r2SCAN+rVV10 run on CaCuO2 in P4/mmm finished: computed band gap Eg = 0.19 eV; vs experimental value: band gap 1.5 eV
GGA-PBEsol run on Sc2TcZn in Fm-3m, no. 225 finished: computed band gap Eg = 0.00 eV
HSE06+D3 run on CdSb2Po2I4 in P3m1, no. 156 finished: computed band gap Eg = 0.84 eV
HSE run on NaAlSnSe4 in I-4, no. 82 finished: computed band gap Eg = 3.14 eV
r²SCAN run on Li2Lu5H2Te6 in P-3m1, no. 164 finished: computed band gap Eg = 0.00 eV
HSE run on LaAgGeS4 in Ama2, no. 40 finished: computed band gap Eg = 2.17 eV
r²SCAN run on PtGeSe in Pmn2_1, no. 31 finished: computed band gap Eg = 0.00 eV
HSE run on InOF in Fddd, no. 70 finished: computed band gap Eg = 3.18 eV
r2SCAN+rVV10 run on Cs2SrCdBr6 in R-3m, no. 166 finished: computed band gap Eg = 3.85 eV
r2SCAN+D4 run on AlGeTe3 in P-31m, no. 162 finished: computed band gap Eg = 1.41 eV
r2SCAN+rVV10 run on NiHf2S4 in Cm, no. 8 finished: computed band gap Eg = 0.24 eV
r²SCAN run on K3Li2Au in P4/nmm finished: computed band gap Eg = 0.00 eV